DFT results

With r2SCAN+rVV10, we obtain for the band of the bend of OH bonded to Ga (2 modes per cell) at the reacting site before the step Ga-O-H* + HfCl4 → Ga-O-HfCl3* + HCl (earlier: GaMe3 binds at O-H and loses Me as CH4, then H2O replaces the grafted group's Me with OH, releasing CH4 (twice)) on OH-terminated α-cristobalite SiO2(101) with 4.9 single Si-OH groups per nm² (simulation cell of 1.6 nm²) (remark: not checked against measurements) an absolute IR intensity A per cell (E-field perpendicular to the surface) of 11 km/mol.